Simulation summary

According to HSE06 with spin–orbit coupling, holes in Sr3TeS2 (P-3m1) has a S (600 K, doping 1e+18 cm⁻³) of 543 μV K⁻¹, a S (600 K, doping 1e+19 cm⁻³) of 346 μV K⁻¹, a S (600 K, doping 1e+20 cm⁻³) of 158 μV K⁻¹ and a S (600 K, doping 1e+21 cm⁻³) of 45 μV K⁻¹.